{"formula": "amorphous Ga-Zn mixed oxide with a molar Ga-to-Zn ratio of 5:1", "case": "Ga atom (neighbours O at 1.86, 1.87 and 1.93 Å; H at 1.53 Å; nearest metal Ga at 2.81 Å; 1.53 Å from the defect) at interstitial H (charge -1; as H on metal; nearest metals Ga at 1.5 Å, Zn at 2.2 Å, Ga at 2.7 Å, Ga at 3.0 Å and Ga at 3.3 Å)", "xc": "r2SCAN ΔSCF", "remark": "not checked against measurements; a learned potential made the glass; usually not the lowest form at this charge; includes a lasting rearrangement of the glass; without the cell's charged background, about 0.2 eV higher per unit of positive charge", "ΔBE(Ga 2p) relative to the Ga mean in the defect-free film [eV]": 0.01}
{"formula": "amorphous In-Zn mixed oxide with a molar In-to-Zn ratio of 1:2", "case": "O atom (bonded to 1 In and 3 Zn; 3.45 Å from the defect) at interstitial H (charge +1; as a hydroxyl; nearest metals Zn at 2.3 Å, Zn at 2.4 Å, Zn at 2.6 Å, Zn at 2.6 Å and Zn at 2.6 Å)", "xc": "LAK on r2SCAN geometries", "remark": "such values missed their lab check; a learned potential made the glass", "C_Q(¹⁷O) [MHz]": 1.51}
{"formula": "C2 adsorbed on O-precovered Mo(321) with 18.9 O atoms per nm²", "case": "lateral cell area: 1.11 nm²", "xc": "rev-vdW-DF2", "remark": "this method missed its lab check on clean surfaces; the surface itself rearranges; the layer rearranges into a higher form than its reference, and a lower one may exist; an adsorbed state may be short-lived; the layer has a lower arrangement that the search missed; may include a further rebuilding of the surface", "formation energy relative to CH4(g) and H2(g) [eV]": 5.33, "change in E_ads with respect to the pristine surface (positive = less strongly bound) [eV]": 3.65}
{"formula": "single Re atom on freestanding 1H-NbS2 monolayer with one S vacancy in the top S layer", "xc": "RPBE on rev-vdW-DF2 geometries", "remark": "the same calculation in r2SCAN+rVV10 missed its lab check", "binding strength at the deepest site, measured from the isolated atom (positive if bound) [eV]": 4.83, "transition-state energy relative to the isolated atom, for passage through the sheet [eV]": -3.11, "energy at the most stable site relative to an adatom on the pristine sheet [eV]": 0.78, "transition-state energy for passing through the sheet, relative to an adatom on the pristine sheet [eV]": 2.51}
{"formula": "4H-SiC(0001), with one OH on each top Si atom", "case": "Si atom (in SiH3; bonded to 3 H, and to O of the surface) of the adsorbed product of the step O-H* + SiH3(NiPr2) → O-SiH3* + HNiPr2, coverage 1.02 per nm²", "xc": "PBEsol ΔSCF on r2SCAN+rVV10 geometries", "remark": "not checked against measurements; an idealized termination; the product may have lower forms", "Si 2p3/2 core-electron binding energy shift (ΔCEBE) relative to Si attached to 3 H and N in an isolated SiH3(NiPr2) molecule [eV]": -0.19}
{"formula": "SrZrO3 perovskite (1 W_Zr + 1 Sr vacancy per 8 f.u.)", "case": "lowest-energy config. found, stress = 0, SG P1, pseudocubic a ≤ b ≤ c", "xc": "LDA", "remark": "the same calculation in PBEsol on the r2SCAN+rVV10 structure missed its lab check", "clamped-ion permittivity ε∞,a": 4.78, "ε^∞_bb": 4.76, "optical dielectric constant along the c axis": 4.85}
{"formula": "wurtzite gallium nitride", "case": "vacancy–Mg complex (V_Ga–Mg_Ga), total magnetic moment 2 μB for q = +2 and 1 μB for q = +1", "xc": "DD-r2SCAN", "remark": "the same atoms are lower as another defect; from an extrapolated curve; such barriers missed their lab check, and real ones can be far lower", "classical electron capture barrier at charge +2 from the configuration coordinate diagram [eV]": 2.24, "classical hole-capture energy barrier from the crossing of the configuration-coordinate curves, initial charge +1 [eV]": 0.00}
{"formula": "iodine atom adsorbed on Ni/Si-terminated NiSi (111) at a PF3 precoverage of 2.6 per nm²", "case": "lateral cell area: 1.16 nm²", "xc": "rev-vdW-DF2", "remark": "this method missed its lab check on clean surfaces", "adsorption energy E_ads (negative = bound) [eV]": -2.77, "change in E_ads with respect to the pristine surface (positive = less strongly bound) [eV]": 0.03}
{"formula": "amorphous Ga-Zn mixed oxide with a molar Ga-to-Zn ratio of 2:1", "case": "O atom (neighbours Ga at 1.82 Å (which has 4 O), Ga at 1.88 Å (5 O), Zn at 1.97 Å (5 O); 2.64 Å from the defect) at an O vacancy holding one H (charge -1; as H on metal; the missing O was bonded to 2 Ga and 1 Zn; nearest metals Ga at 1.7 Å, Zn at 2.0 Å, Ga at 2.5 Å, Zn at 3.0 Å and Ga at 3.1 Å)", "xc": "LAK on r2SCAN geometries", "remark": "such values missed their lab check; a learned potential made the glass; metals trap two of the electrons", "C_Q(¹⁷O) [MHz]": 5.32, "electric field gradient asymmetry parameter": 0.34}
{"formula": "cyclopentadienyldicarbonylcobalt(I) on bare Al(111)", "case": "coverage 0.91 × 10¹⁴ cm⁻², molecular state", "xc": "r2SCAN+rVV10", "remark": "partly dissociated, with a bond stretched by over 18%", "surface distortion energy [eV]": 0.26, "adsorbate contribution to the deformation energy [eV]": 4.54, "interaction energy between the distorted adsorbate and distorted surface [eV]": -6.11, "nonlocal vdW term of the adsorption energy [eV]": -0.52}
{"formula": "clean (111)A surface of GaAs with 2×2 reconstruction", "case": "neutral Mg atom on Ga's site, lateral cell area of 1.66 nm²", "xc": "HSE06-D3(BJ)//r2SCAN+rVV10", "remark": "r2SCAN+rVV10 missed its lab check; a carrier lies partly on the slab's underside; its electronic state is in doubt", "segregation energy E(top atomic layer) − E(atomic layer 5) [eV]": -0.36, "energy of segregation to atomic layer 3 from atomic layer 5 (negative values favor segregation) [eV]": -0.19}
{"formula": "magnesium oxide", "sg": "Fm-3m, No. 225", "case": "interstitial O (O_i), total magnetic moment 1 μB for q = -1 and 0 μB for q = -2", "xc": "DD-r2SCAN", "remark": "one charge is never the lowest (negative U); one vibration describes it poorly; such values missed their lab check", "Huang–Rhys S of the final charge state -1 after a vertical transition at the geometry of charge state -2": 59, "effective phonon energy at charge -1, -1/-2 configuration coordinate [meV]": 40, "Huang–Rhys S of the final charge state -2 after a vertical transition at the geometry of charge state -1": 56, "effective phonon energy at charge -2, -1/-2 configuration coordinate [meV]": 49, "PL FWHM (0 K, hole capture, initial charge -2) [eV]": 0.61}
{"formula": "amorphous In-Ga-Zn-O (In:Ga:Zn = 1:3:6)", "case": "O atom (neighbours Ga at 1.86 Å (which has 4 O), Ga at 1.87 Å (3 O), Zn at 1.96 Å (5 O); 3.31 Å from the defect) at an O vacancy holding one H (charge 0; as H on metal; the missing O was bonded to 1 In, 1 Ga and 1 Zn; nearest metals Ga at 2.1 Å, Zn at 2.2 Å, In at 2.2 Å, Zn at 3.3 Å and Zn at 3.5 Å)", "xc": "r²SCAN", "remark": "a learned potential made the glass; it may ionize in a larger cell; this form is never the stable one in HSE06", "s-like net spin within the atom's PAW radius [electrons]": 0.009, "p-electron spin moment of the atom within its PAW sphere [electrons]": 0.038}
{"formula": "Si42C10O64 model of amorphous silicon oxycarbide containing 9 at.% carbon and no hydrogen", "case": "reaction Si-O + HBr → Si-Br + H-O of one molecule with one Si-O bond, single typical site: bond length 1.67 Å, Si under attack with 3 O and 1 C neighbors, departing O with 2 Si neighbors and a bond angle of 131°", "xc": "PBE0-D3(BJ) on r2SCAN+rVV10 geometries", "remark": "the same calculation in r2SCAN+rVV10 missed its lab check on reaction energies; the glass is a bond-switching model", "E(product) − E(empty glass) − E(free molecule) [eV]": 0.69}
{"formula": "wet-chemical oxidation of silicon by an aqueous HF/H2O2 mixture as modeled at the Si-Si bond of the SiF3-SiH3 cluster", "case": "stepwise oxidation by 1 molar preassociated etchant with 3 added explicit waters", "xc": "ωB97M-V/C-PCM//B3LYP-D4", "remark": "this method missed its lab check", "Gibbs free energy of activation ΔG‡ at 25 °C for the greatest climb from the reactants or any previously reached minimum [kJ mol⁻¹]": 76.3, "log10 of the Eyring rate constant per bond (s⁻¹) at 25 °C and 1 M preassociated etchant": -0.6}
{"formula": "amorphous In-Ga-Zn-O (In:Ga:Zn = 3:1:1)", "case": "Ga atom (bonded to 4 O; 3.48 Å from the defect) at interstitial H (charge +1; as a hydroxyl; nearest metals Zn at 2.4 Å, In at 2.6 Å, In at 2.7 Å, In at 2.8 Å and In at 3.4 Å)", "xc": "HSE06 on r2SCAN geometries", "remark": "such values missed their lab check; a learned potential made the glass; the sign means little, as η is near 1", "⁷¹Ga C_Q [MHz]": -20.0}
{"formula": "gallium arsenide", "sg": "F-43m, No. 216", "case": "B_Ga at the As core of the 30° Shockley partial dislocation, Burgers vector 1/6⟨112⟩, line along ⟨110⟩, glide plane (111), core structure: glide set, with its core atoms paired along the line, one defect per 16.0 Å of line", "xc": "dielectric-dependent r2SCAN hybrid on r2SCAN geometries", "remark": "the same calculation in r2SCAN missed its lab check in Si", "dislocation binding energy of the defect with charge 0, positive if attractive [eV]": 0.32}
{"formula": "H2O2* → OOH* + H* on Rh(111) with 1.3 hfac ligands per nm² preadsorbed", "case": "1.57 nm² cell, hfac: hexafluoroacetylacetonate", "xc": "r2SCAN+rVV10//rev-vdW-DF2", "remark": "the same calculation in rev-vdW-DF2 missed its lab check on clean surfaces' barriers; only an estimate, as no saddle converged; the slab's lower magnetic state isn't used; a reactant or product has no intact minimum; the clean surface's value is doubtful; the clean surface's cell may differ in width", "change in apparent activation energy relative to the clean surface, both measured from the gas phase [eV]": 0.06}
{"formula": "HF2⁻-mediated Sc–N bond scission in the ScN model cluster Sc(OH)F(H2O)-NHSc(OH)2(H2O) in water", "case": "pathway with the entering group first bound to the metal, at 1 M etchant with 3 more explicit waters", "xc": "ωB97M-V/C-PCM//B3LYP-D4", "remark": "this method missed its lab check; the change with temperature is unreliable; the metal has fewer neighbors than in many solids, so may react far more easily than its film; the metal may hold too few waters; ωB97M-V's barriers on metals are below measured ones; forms with a further bridge, which can be much lower, were left out", "base-10 logarithm of the per-bond Eyring rate in s⁻¹ at 80 °C and an etchant concentration of 1 mol L⁻¹": 3.5}
{"formula": "single Pd atom adsorbed on the H-passivated Si(100)-2×1 surface with one H per dimer atom", "xc": "transition-state theory on r2SCAN+rVV10", "remark": "this method missed its lab check on barriers; the adatom is metastable, as it's lower once it enters or rearranges the surface", "single-path hopping rate in the most favourable direction at 25 °C [s⁻¹]": 10000, "single-path hopping rate in the most favourable direction at 100 °C [s⁻¹]": 530000, "single-path hopping rate in the most favourable direction at 250 °C [s⁻¹]": 4.8e+07, "single-path hopping rate in the most favourable direction at 400 °C [s⁻¹]": 5.8e+08}
{"formula": "amorphous GeO2", "case": "one NH3 molecule, at one cell's bottleneck, centred 2.81 Å from the nearest atom of the undisturbed glass, closest contact H to O 2.24 Å, at the transition state", "xc": "r2SCAN+rVV10", "remark": "a learned potential made the glass; one of the path's saddles is unconfirmed, so the barrier may be too low; a lower path may be missing", "7th highest harmonic frequency from the guest-only partial Hessian [cm^-1]": 260, "8th highest harmonic frequency from the guest-only partial Hessian [cm^-1]": 220, "9th highest harmonic frequency from the guest-only partial Hessian [cm^-1]": 170, "10th highest harmonic frequency from the guest-only partial Hessian [cm^-1]": 120}
{"formula": "aqueous [MoOF(OH)3(H2O)]⁻", "case": "distorted octahedral, doublet", "xc": "B3LYP-D4/C-PCM with no outer waters", "highest normal-mode frequency (harmonic) [cm^-1]": 3843}
{"formula": "m-ZrO2 (P21/c)", "case": "in-plane lattice fixed to the polar phase's (101) plane at -3% biaxial strain, most stable orientation of this phase", "xc": "HSE06 on r2SCAN+rVV10 geometries", "remark": "not checked against measurements; the monoclinic phase is strongly distorted", "film energy relative to the polar orthorhombic phase (Pca2_1) film [meV per formula unit]": -33.0}
{"formula": "Ta2AlC", "sg": "P6_3/mmc, No. 194", "case": "Pt atom occupying a Ta lattice site (Pt_Ta)", "xc": "r²SCAN", "remark": "not checked against measurements", "defect formation energy of dissolved Pt, chemical potentials fixed by bulk Pt and bulk Ta [eV]": 1.76}
{"formula": "F substituting for S in an isolated 2H-WS2 monolayer biaxially stretched by 4%", "xc": "r2SCAN+rVV10", "remark": "such values missed their lab check", "(+/0) CTL above the VBM [eV]": 0.32, "(+/0) CTL below the CBM [eV]": 0.69, "ε(+1/0) vs. vacuum [eV]": -5.37}
{"formula": "hexagonal lanthanum oxide", "sg": "P-3m1, No. 164", "case": "Y–Y complex (Y_La–Y_La), charge -1, spin 1/2, about C1 symmetry, nucleus: La with 7 O at 2.31 to 2.74 Å, 3.97 Å from the atom with the most spin", "xc": "DD-PBE0 on HSE06 geometries", "remark": "the defect's images may have set the spin's place; the isotropic part lacks core polarization", "isotropic hyperfine constant a_iso of ¹³⁹La [MHz]": 15.4, "b(¹³⁹La) (A∥ = a_iso + 2b) [MHz]": 0.36}
{"formula": "β-Si3N4(0001) with 6.0 OH and 6.0 NH per nm²", "case": "band of the bend of OH bonded to Si (3 modes per cell) at the reacting site before the step O-H* + HfCl4 → O-HfCl3* + HCl, 1.5 nm² cell", "xc": "PBEsol", "remark": "not checked against measurements; rough, from few k-points", "IIR per cell (in-plane, x + y) [km/mol]": 230}
{"formula": "ZrB2", "sg": "P6/mmm", "case": "dissolved Sn, rich limits set by the pure elements or spontaneous vacancies, ignoring other compounds", "xc": "optB86b-vdW on r2SCAN geometries", "remark": "the same calculation in r2SCAN missed its lab check; may not be converged with the cell's size; this route is in doubt", "activation energy for Zr-vacancy-mediated diffusion at equilibrium under Zr-rich conditions, referenced to the most stable site [eV]": 11.26, "equilibrium Ea for Zr-vacancy-assisted diffusion from the ground-state site, B-rich [eV]": 6.82}
{"formula": "[Ru(C10H12N2O8)(H2O)]2− in water", "case": "octahedral, singlet, ligand bound by 2 amine N and 3 carboxyl O; ligand, in any protonation state: ethylenediaminetetraacetate", "xc": "ωB97M-V/SMD//B3LYP-D4 with no outer waters", "lowest Ru–N_amine Wiberg bond index": 0.35, "largest Ru–N(amine) Wiberg bond index of the ligand": 0.41, "minimum Wiberg bond order between Ru and a carboxyl O of the ligand": 0.30, "largest ruthenium–carboxyl oxygen Wiberg bond order": 0.32, "ruthenium–water Wiberg bond order (WBO)": 0.25}
{"formula": "hexagonal wurtzite Al0.67Sc0.33N(0001) slab between the Ti-terminated (111) surfaces of two TiN electrodes shorted together", "case": "8 cation planes thick, ordered alloy with zigzag chains of the rarer cation, rock-salt TiN strained to fit the film, abrupt single-domain model, with 1 N removed and 1 O added for each outermost cation at its top interface, at the top electrode", "xc": "PBEsol on r2SCAN+rVV10 geometries", "remark": "the same calculation in r2SCAN+rVV10 missed its lab check; the electrode is strained by up to 5.6%; a band edge is near the Fermi level in r2SCAN+rVV10, so carriers may spill into the film; includes any change in the interface's bonding", "change in electron barrier height on polarisation reversal (pointing away from the electrode minus towards it) [eV]": 0.90}
{"formula": "free monolayer of h-BN", "case": "one impact of a neutral 25 eV Ar atom, incident along the normal, aimed at a point 0.1 Å from the middle of the widest gap between the top atoms, on a line that passes 1.35 Å from N at the top and 1.38 Å from B at the top, slab at 0 K", "xc": "r2SCAN molecular dynamics", "remark": "not checked against measurements; one trajectory, not a mean", "no. of slab bonds still broken at the end": 0.00}
{"formula": "cation-codoped polar orthorhombic HfO2 containing Y (6.25% of cation sites) and P (6.25% of cation sites)", "case": "no applied stress, one SQS realization with cell contents Hf28Y2P2O64", "xc": "LDA", "direction-averaged clamped-strain static permittivity": 26.2, "clamped static relative permittivity along a (long axis)": 19.6, "ε22(0), electronic plus ionic, at fixed strain": 25.4, "polar-axis (c) static dielectric constant, strain-clamped": 33.6}